With GGA-PBE, we obtain for Al6SbAs5 (space group P31m) (remark: doubtful: it includes the strain energy of another functional's geometry) an AlSb–AlAs mixing energy (P63mc endmembers as reference) of 12.41 meV per atom.